DFT results

r²SCAN predicts that tetragonal MoPt<sub>3</sub> [I4/mmm] has a ⟨q<sub>Bader</sub>⟩(Mo) of 1.25 e and a ⟨q<sub>Bader</sub>⟩(Pt) of -0.42 e.

r²SCAN gives rhombohedral Sc<sub>4</sub>MgRh<sub>2</sub>Pd [R-3m] a ⟨q<sub>Bader</sub>⟩(Sc) of 1.49 e, a ⟨q<sub>Bader</sub>⟩(Mg) of 1.29 e, a ⟨q<sub>Bader</sub>⟩(Rh) of -2.81 e and a ⟨q<sub>Bader</sub>⟩(Pd) of -1.64 e.

r²SCAN gives Sr3Ni4As4 [Immm] a ⟨q<sub>Bader</sub>⟩(Sr) of 1.38 e, a ⟨q<sub>Bader</sub>⟩(Ni) of -0.17 e and a ⟨q<sub>Bader</sub>⟩(As) of -0.87 e.

r²SCAN gives hexagonal La<sub>3</sub>Rh<sub>2</sub>In<sub>4</sub> [P-6] a ⟨q<sub>Bader</sub>⟩(La) of 1.36 e, a ⟨q<sub>Bader</sub>⟩(Rh) of -1.32 e and a ⟨q<sub>Bader</sub>⟩(In) of -0.36 e.

r²SCAN gives tetragonal Mg<sub>2</sub>Rh<sub>2</sub>IrZn<sub>5</sub> [P4/mbm] a ⟨q<sub>Bader</sub>⟩(Mg) of 1.59 e, a ⟨q<sub>Bader</sub>⟩(Rh) of -1.35 e, a ⟨q<sub>Bader</sub>⟩(Ir) of -1.02 e and a ⟨q<sub>Bader</sub>⟩(Zn) of 0.11 e.

r2SCAN+rVV10 predicts that monoclinic Ca<sub>4</sub>Te<sub>3</sub>S [P2/c] has a ⟨q<sub>Bader</sub>⟩(Ca) of 1.49 e, a ⟨q<sub>Bader</sub>⟩(Te) of -1.46 e and a ⟨q<sub>Bader</sub>⟩(S) of -1.56 e.

r2SCAN+rVV10 predicts that hexagonal CaAs [P6<sub>3</sub>/mmc] has a ⟨q<sub>Bader</sub>⟩(Ca) of 1.41 e and a ⟨q<sub>Bader</sub>⟩(As) of -1.41 e.

r²SCAN gives hexagonal SrPt<sub>3</sub>Sn<sub>2</sub> [P6/mmm] a ⟨q<sub>Bader</sub>⟩(Sr) of 1.47 e, a ⟨q<sub>Bader</sub>⟩(Pt) of -0.93 e and a ⟨q<sub>Bader</sub>⟩(Sn) of 0.67 e.

r²SCAN gives rhombohedral La<sub>2</sub>MgSnO<sub>6</sub> [R-3] a ⟨q<sub>Bader</sub>⟩(La) of 2.14 e, a ⟨q<sub>Bader</sub>⟩(Mg) of 1.76 e, a ⟨q<sub>Bader</sub>⟩(Sn) of 2.53 e and a ⟨q<sub>Bader</sub>⟩(O) of -1.43 e.

r²SCAN gives tetragonal Sr<sub>2</sub>Pd<sub>4</sub>GaSi<sub>3</sub> [P-4m2] a ⟨q<sub>Bader</sub>⟩(Sr) of 1.40 e, a ⟨q<sub>Bader</sub>⟩(Pd) of -0.91 e, a ⟨q<sub>Bader</sub>⟩(Ga) of 0.30 e and a ⟨q<sub>Bader</sub>⟩(Si) of 0.18 e.

r2SCAN+rVV10 gives monoclinic SrLaAuTe<sub>3</sub> [P2<sub>1</sub>/m] a ⟨q<sub>Bader</sub>⟩(Sr) of 1.49 e, a ⟨q<sub>Bader</sub>⟩(La) of 1.73 e, a ⟨q<sub>Bader</sub>⟩(Au) of -0.34 e and a ⟨q<sub>Bader</sub>⟩(Te) of -0.96 e.

r2SCAN+rVV10 gives orthorhombic AlI<sub>3</sub>Cl<sub>4</sub> [Pmn2<sub>1</sub>] a ⟨q<sub>Bader</sub>⟩(Al) of 2.45 e, a ⟨q<sub>Bader</sub>⟩(I) of 0.23 e and a ⟨q<sub>Bader</sub>⟩(Cl) of -0.78 e.

r²SCAN gives tetragonal Mg<sub>3</sub>ZrZn<sub>4</sub> [P4/mmm] a ⟨q<sub>Bader</sub>⟩(Mg) of 1.54 e, a ⟨q<sub>Bader</sub>⟩(Zr) of 1.10 e and a ⟨q<sub>Bader</sub>⟩(Zn) of -1.43 e.

r²SCAN predicts that orthorhombic CaCoIr [Imma] has a ⟨q<sub>Bader</sub>⟩(Ca) of 1.32 e, a ⟨q<sub>Bader</sub>⟩(Co) of -0.08 e and a ⟨q<sub>Bader</sub>⟩(Ir) of -1.24 e.

r2SCAN+rVV10 gives triclinic C<sub>13</sub>H<sub>13</sub>ClCuN<sub>2</sub>O<sub>3</sub> [P-1] a ⟨q<sub>Bader</sub>⟩(N) of -1.32 e, a ⟨q<sub>Bader</sub>⟩(H) of 0.09 e, a ⟨q<sub>Bader</sub>⟩(Cu) of 1.14 e, a ⟨q<sub>Bader</sub>⟩(C) of 0.36 e, a ⟨q<sub>Bader</sub>⟩(O) of -1.22 e and a ⟨q<sub>Bader</sub>⟩(Cl) of -0.66 e.

r2SCAN+U predicts that orthorhombic CoAsO<sub>4</sub> [Imma] has a ⟨q<sub>Bader</sub>⟩(Co) of 1.50 e, a ⟨q<sub>Bader</sub>⟩(As) of 2.75 e and a ⟨q<sub>Bader</sub>⟩(O) of -1.06 e.

r²SCAN predicts that rhombohedral BaAg<sub>6</sub>F<sub>12</sub> [R-3m] has a ⟨q<sub>Bader</sub>⟩(Ag) of 1.08 e, a ⟨q<sub>Bader</sub>⟩(Ba) of 1.73 e and a ⟨q<sub>Bader</sub>⟩(F) of -0.68 e.

r2SCAN+rVV10 gives triclinic C<sub>6</sub>H<sub>8</sub>ClN<sub>3</sub>O<sub>5</sub> [P-1] a ⟨q<sub>Bader</sub>⟩(C) of 0.14 e, a ⟨q<sub>Bader</sub>⟩(H) of 0.36 e, a ⟨q<sub>Bader</sub>⟩(O) of -1.08 e, a ⟨q<sub>Bader</sub>⟩(N) of -0.52 e and a ⟨q<sub>Bader</sub>⟩(Cl) of 3.29 e.

r²SCAN predicts that orthorhombic PtAg<sub>6</sub>Au<sub>5</sub> [Immm] has a ⟨q<sub>Bader</sub>⟩(Pt) of -0.34 e, a ⟨q<sub>Bader</sub>⟩(Ag) of 0.23 e and a ⟨q<sub>Bader</sub>⟩(Au) of -0.20 e.

r²SCAN gives tetragonal HgBeSe<sub>2</sub> [I-42d] a ⟨q<sub>Bader</sub>⟩(Hg) of 0.44 e, a ⟨q<sub>Bader</sub>⟩(Be) of 1.64 e and a ⟨q<sub>Bader</sub>⟩(Se) of -1.04 e.

r²SCAN gives orthorhombic Sc<sub>3</sub>Ni<sub>2</sub>Ge<sub>3</sub> [Cmcm] a ⟨q<sub>Bader</sub>⟩(Sc) of 1.56 e, a ⟨q<sub>Bader</sub>⟩(Ni) of -0.77 e and a ⟨q<sub>Bader</sub>⟩(Ge) of -1.04 e.

r²SCAN gives monoclinic V<sub>5</sub>Al<sub>8</sub> [Cm] a ⟨q<sub>Bader</sub>⟩(V) of 0.07 e and a ⟨q<sub>Bader</sub>⟩(Al) of -0.05 e.

r²SCAN gives hexagonal La<sub>3</sub>Mg<sub>3</sub>Ir<sub>2</sub>Pd [P-62m] a ⟨q<sub>Bader</sub>⟩(La) of 1.31 e, a ⟨q<sub>Bader</sub>⟩(Mg) of 1.35 e, a ⟨q<sub>Bader</sub>⟩(Ir) of -2.46 e and a ⟨q<sub>Bader</sub>⟩(Pd) of -3.05 e.

r2SCAN+rVV10 gives orthorhombic P<sub>4</sub>S<sub>3</sub> [Pnma] a ⟨q<sub>Bader</sub>⟩(P) of 0.48 e and a ⟨q<sub>Bader</sub>⟩(S) of -0.64 e.

r2SCAN+rVV10 predicts that Sn2TeS3 [C2/m] has a ⟨q<sub>Bader</sub>⟩(Sn) of 1.48 e, a ⟨q<sub>Bader</sub>⟩(Te) of -0.35 e and a ⟨q<sub>Bader</sub>⟩(S) of -0.87 e.

r2SCAN+rVV10 gives trigonal Ba<sub>3</sub>(SH)<sub>4</sub>S [P-3m1] a ⟨q<sub>Bader</sub>⟩(Ba) of 1.52 e, a ⟨q<sub>Bader</sub>⟩(H) of -0.03 e and a ⟨q<sub>Bader</sub>⟩(S) of -0.89 e.

r2SCAN+U predicts that CrPO4 [Imma] has a ⟨q<sub>Bader</sub>⟩(Cr) of 1.97 e, a ⟨q<sub>Bader</sub>⟩(P) of 3.88 e and a ⟨q<sub>Bader</sub>⟩(O) of -1.46 e.

r2SCAN+rVV10 gives triclinic K<sub>4</sub>PdP<sub>2</sub>S<sub>8</sub> [P-1] a ⟨q<sub>Bader</sub>⟩(K) of 0.83 e, a ⟨q<sub>Bader</sub>⟩(Pd) of 0.35 e, a ⟨q<sub>Bader</sub>⟩(P) of 1.61 e and a ⟨q<sub>Bader</sub>⟩(S) of -0.86 e.

r²SCAN predicts that CuAu6Zn5 [Cmmm] has a ⟨q<sub>Bader</sub>⟩(Cu) of 0.34 e, a ⟨q<sub>Bader</sub>⟩(Au) of -0.59 e and a ⟨q<sub>Bader</sub>⟩(Zn) of 0.63 e.

r²SCAN gives monoclinic Sr<sub>6</sub>Au<sub>3</sub>N [P2<sub>1</sub>/c] a ⟨q<sub>Bader</sub>⟩(Sr) of 1.28 e, a ⟨q<sub>Bader</sub>⟩(Au) of -1.88 e and a ⟨q<sub>Bader</sub>⟩(N) of -2.06 e.

r²SCAN predicts that tetragonal La<sub>3</sub>Mg<sub>2</sub>In [P4/mmm] has a ⟨q<sub>Bader</sub>⟩(La) of 0.87 e, a ⟨q<sub>Bader</sub>⟩(Mg) of -0.60 e and a ⟨q<sub>Bader</sub>⟩(In) of -1.40 e.

r²SCAN gives PdPt4Au4 [I4/mmm] a ⟨q<sub>Bader</sub>⟩(Pd) of 0.12 e, a ⟨q<sub>Bader</sub>⟩(Pt) of -0.04 e and a ⟨q<sub>Bader</sub>⟩(Au) of 0.01 e.